Computed values

1. WC-type zirconium monosulfide(11-20) slab, 6.9 Å film: GGA-PBE work function 3.40 eV
2. titanium(II) hydride (TiH2), (111) film, about 10 Å thick, with Cl for the outermost H: GGA-PBE density of states within about 0.2 eV of the Fermi level 0.504 states/eV per atom
3. AlTaCSi [R3m], (11-20) surface, 4.6 Å film: PET-OMat-S (machine-learned potential) surface energy 1.79 J/m²
4. Al6GaBP8 [I-4m2], neutral Al-on-P antisite (next to 1 B), 32-atom cell, from the pure elements: r²SCAN+D4 (remark: doubtful: it includes the strain energy of another functional's geometry) formation energy 3.35 eV